First-principles data

VMoS2TeSe (Pm); vdW-DF-cx (remark: doubtful: it includes the strain energy of another functional's geometry); mixing energy relative to VMoS₂Te₂ and VMoS₂Se₂ in the R3m structure: -3.834 meV per atom
ordered VMoS₂Te₁.₅Se₀.₅ (Pm, No. 6); r²SCAN+D3(BJ) (remark: doubtful: it includes the strain energy of another functional's geometry); mixing energy relative to VMoS₂Te₂ and VMoS₂Se₂ in the R3m structure: 3.970 meV per atom